HSE12s+SOC run on orthorhombic CaPtAuAl2 (Fmm2, orthorhombic) finished: volume = 19.6 Å^3/atom
r²SCAN run on monoclinic Ag4CuAl3 (P2/m, monoclinic) finished: mean density of states in a window of roughly ±0.4 eV centred on E_F = 0.244 states/eV per atom
WC run on AuSn2Bi (R3m), (11-20) surface, 4.3 Å film finished: calculated VBM–CBM gap = 0.00 eV
HISS run on NbMo (Fd-3m), (111) surface, 11.1 Å film finished: calculated VBM–CBM gap = 0.00 eV
r²SCAN run on Ca2SnTe3 (P-3m1), (11-20) surface, 11.1 Å film finished: electron affinity = 3.17 eV
PBEsol run on LaRuSn, (001) film, about 10 Å thick (on the ordered crystal's own axes), with Y for the outermost La finished: average nearest-neighbor distance = 2.536 angstrom, thickness t measured between outermost atomic centres = 7.776 angstrom, separation between a replacement atom and the closest atom in the rest of the thin film = 2.458 angstrom
HSE06 run on (110) tetragonal Ca2MgAu surface (P4/mmm, tetragonal), film thickness 7.6 Å finished: calculated VBM–CBM gap = 0.00 eV
PET-OMAD-S (machine-learned potential) run on orthorhombic In2Ga3As4Sb (F222, orthorhombic), Hg atom occupying an In lattice site, 1 in every 6 substituted finished: substitutional energy = 0.54 eV
r²SCAN run on hexagonal Ru4Rh3Ni (P-6m2, hexagonal), Fe atom occupying a Rh lattice site (next to 6 Rh and 6 Ru), with 8.33% iron finished: mean density of states in a window of roughly ±0.4 eV centred on E_F = 1.071 states/eV per atom, spin polarization near E_F = -7.68 %, maximum spin magnetic moment on a single atom = 3.072 μB
PBEsol run on (001) orthorhombic Hf6Fe5Co surface (Immm, orthorhombic), film thickness 13.2 Å finished: mean density of states in a window of roughly ±0.2 eV centred on E_F = 0.795 states/eV per atom, spin polarization near E_F = -13.56 %
v2-sregTM run on tetragonal UFeC2 (P4/nmm, tetragonal) finished: mean density of states in a window of roughly ±0.4 eV centred on E_F = 0.958 states/eV per atom
HSE12+SOC run on Y2PbTe4 (C2/m), (001) surface, 13.6 Å film finished: ionization energy = 5.89 eV
r²SCAN run on monoclinic SrCa3Pd2Ni2As8 (Cm, monoclinic) finished: formation energy per atom = -0.79 eV/atom
PBEsol run on orthorhombic Ti3Pt2PdZn2Al (Amm2, orthorhombic), Mn atom occupying a Ti lattice site (site 1 of 2), with 16.7% manganese finished: mean density of states in a window of roughly ±0.4 eV centred on E_F = 0.658 states/eV per atom, spin polarization near E_F = 6.39 %, total spin magnetic moment of the cell = 2.217 μB, maximum spin magnetic moment on a single atom = 3.194 μB
PBEsol run on Pt2NiGe4 (R-3m), (11-20) surface, 7.8 Å film finished: specific surface energy = 1.13 J m⁻²
PBEsol run on Mg2Sc2Zr (Fmmm) finished: volume = 22.8 Å^3/atom
r²SCAN run on NbPtSeSTe2, 2D sheet (remark: doubtful) finished: work function = 4.55 eV
rMS-RPBEl run on HgSb2 (I41/amd), (110) surface, 8.2 Å film finished: ionization energy = 4.19 eV
PBEsol run on tetragonal Ga5As4Sb (I-4, tetragonal) finished: elastic tensor component C33 = 102.9 GPa, elastic tensor component C44 = 51.07 GPa, Poisson's ratio (Voigt–Reuss–Hill average) = 0.244, empirically estimated Vickers hardness = 6.077 GPa, longitudinal sound speed in the polycrystalline material = 4.695 km/s, v_t (polycrystal) = 2.733 km/s
PBEsol run on rhombohedral Mg2IrInO6 (R3, rhombohedral), neutral Mg vacancy (site 2 of 2), 40-atom host supercell (remark: not the ground state) finished: total spin magnetic moment of the cell = 9.907 μB, maximum spin magnetic moment on a single atom = 1.112 μB
PBEsol run on trigonal SrLaZn2Si2 (P-3m1, trigonal) finished: volume = 22.4 Å^3/atom
PBEsol+DMFT run on tetragonal RbMnSe2 (I-4m2, tetragonal), neutral Mn vacancy, 36-atom host supercell finished: largest long-lived d-shell local moment in the paramagnetic state = 4.220 μB, maximum instantaneous local moment of a d shell = 4.299 μB
r²SCAN run on ZrCoGa (P-62m), (10-10) surface, 19.8 Å film finished: mean density of states in a window of roughly ±0.2 eV centred on E_F = 0.727 states/eV per atom
r²SCAN run on orthorhombic CoGeTe (Pbca, orthorhombic), neutral Co vacancy, 24-atom host supercell (remark: doubtful: the moment doesn't fit the electron count, so bands are partly filled on this k-mesh) finished: total spin magnetic moment of the cell = 0.778 μB, maximum spin magnetic moment on a single atom = 0.167 μB
r2SCAN+SOC run on monoclinic TiCuAl2 (Cm, monoclinic), W atom occupying a Ti lattice site, 1 in every 9 substituted finished: mean density of states in a window of roughly ±0.4 eV centred on E_F = 0.593 states/eV per atom
HSE06 run on LiTl2TiCl6, (10-10) film, about 12 Å thick (on the ordered crystal's own axes), with Br for the outermost Cl (remark: doubtful) finished: calculated VBM–CBM gap = 2.50 eV
PET-OMAD-S+D3(BJ) (machine-learned potential) run on ZnAlAsS (R3m), (11-20) surface, 5.9 Å film finished: specific surface energy = 0.92 J m⁻²
HSE06+D3 run on AsS2 (P21), Ge substituting for S (site 1 of 8), 1 in 16 finished: unit-cell edge length a = 7.167 angstrom, unit-cell parameter b = 10.32 angstrom, unit-cell edge length c = 8.130 angstrom, mean dopant-site bond length (CN = 2) = 2.557 angstrom, lattice volume change on a per-atom basis = 1.156 %
LDA run on Sn3Ge3S4Se8, 2D sheet (remark: doubtful: it includes the strain energy of another functional's geometry) finished: E_mix (reference: Sn3S2Se4 and Ge3S2Se4 sheets of the same type) = 21.89 meV atom⁻¹
HISS run on (100) tetragonal Sc4CNO2 surface (I4/mmm, tetragonal), film thickness 6.7 Å finished: calculated VBM–CBM gap = 0.00 eV
PBEsol run on hexagonal SmPdP (P63/mmc, hexagonal) finished: unit-cell edge length a = 4.132 angstrom, unit-cell edge length c = 7.921 angstrom [expt.: a = 4.198, c = 7.576 Å (Ni2In type)]
r²SCAN run on (110) monoclinic Ta4W3Mo4 surface (C2/m, monoclinic), film thickness 8.9 Å finished: work function = 4.51 eV